{"compound": "TaSb3O8", "space_group": "Pc, #7", "method": "r2SCAN meta-GGA", "Raman shift of the strongest line [cm^-1]": 198, "area % of the strongest Raman peak": 16, "scattering efficiency of the strongest Raman-active phonon [×10⁻⁹ per cm per sr]": 350, "Raman efficiency summed over all modes [×10⁻⁹ per cm per sr]": 2200, "mean ε∞": 5.02}
{"compound": "MgZn7Se8", "space_group": "F-43m", "method": "r2SCAN meta-GGA", "Raman shift of the strongest line [cm^-1]": 58, "area % of the strongest Raman peak": 27, "scattering efficiency of the strongest Raman-active phonon [×10⁻⁹ per cm per sr]": 16, "Raman efficiency summed over all modes [×10⁻⁹ per cm per sr]": 58, "mean ε∞": 6.11}
{"compound": "ZnGe(SO4)3", "space_group": "R3c, #161", "method": "r2SCAN meta-GGA", "Raman shift of the strongest line [cm^-1]": 657, "area % of the strongest Raman peak": 16, "scattering efficiency of the strongest Raman-active phonon [×10⁻⁹ per cm per sr]": 46, "Raman efficiency summed over all modes [×10⁻⁹ per cm per sr]": 280, "mean ε∞": 2.67}
{"compound": "BaAg2SnSeS3", "space_group": "P1, #1", "method": "r²SCAN+rVV10 and r²SCAN", "Raman shift of the strongest line [cm^-1]": 335, "area % of the strongest Raman peak": 30, "scattering efficiency of the strongest Raman-active phonon [×10⁻⁹ per cm per sr]": 3100, "Raman efficiency summed over all modes [×10⁻⁹ per cm per sr]": 10000, "mean ε∞": 6.39}